Calculated properties

Calculations on HfZr2TiO8 (I-42m) with DFT-PBEsol yield a lattice parameter a of 5.016 Å and a lattice parameter c of 10.37 Å.